| compound | symmetry | system | theory | remark | result | measured |
|---|---|---|---|---|---|---|
| Co2CaAs2(101) | #139 | 7.4 Å thin film | PBEsol | - | calculated band gap Eg 0.00 eV | - |
| Mn3In | P-6m2 | - | r2SCAN | - | net spin moment 2.49 Bohr magnetons per atom | Mn3In (gamma-brass (D8_2) type, I-43m): saturation moment per atom = 0.038 μB (77 K) |
| ZrGeO4 | Cmmm | - | HSE06@PBE | - | calculated band gap Eg 3.23 eV | - |
| alpha-cristobalite-like CO2 | #92 | - | HSE06@PBE | - | calculated band gap Eg 9.02 eV | - |
| Sb2GaP2As | #8 | isolated sheet, 1L | PBE+D3(BJ) | doubtful | E_vac − E_CBM 3.66 eV | - |
| Sb2STe2 | #160 | - | SevenNet-0+D3(BJ) (machine-learned potential) | - | formation energy from the elements -0.18 eV atom⁻¹ | - |
| Al2AsSb | R3m | (11-20) surface, 6.2 Å film | revTPSS | - | ionization energy 5.11 eV | - |
| ordered Sn0.2Si0.8C | #82 | P(C) center (next to 4 Si), 1 of 20 replaced | r2SCAN+D3(BJ) | - | calculated maximum gap around the Fermi energy 1.784 eV; calculated occupied-unoccupied gap 0.000 eV | - |
| BiSbTe3 | #160 | - | r2SCAN+D3(BJ) | - | effective mass of electrons 0.12 m₀ | - |
| WNb3S4Se4 | #8 | - | PBE | - | calculated band gap Eg 0.00 eV | - |
| Ga3Zr(100) | #139 | 3.9 Å thin film | r2SCAN | - | WF 3.96 eV | - |
| AlGaO3 | #148 | - | PET-OMAD-S+D3(BJ) (machine-learned potential) | - | mean atomic volume 9.0 Å³/atom | - |
| Y2ScSb3 | Immm | - | MACE-MPA-0 (machine-learned potential) | - | formation energy from the elements -1.07 eV atom⁻¹ | - |
| AlCrO2Cl2 | #25 | isolated sheet, 1L | PBE | doubtful | ionization energy 5.99 eV | - |
| Ga2Ag2ZrSr | #44 | - | MACE-MPA-0 (machine-learned potential) | - | VRH shear modulus G 33.36 GPa; Hill-averaged Young's modulus 85.31 GPa | - |
| In3Sb3Se2STe6 | - | isolated sheet | r2SCAN+D4 | doubtful | E_vac − E_CBM 4.94 eV | - |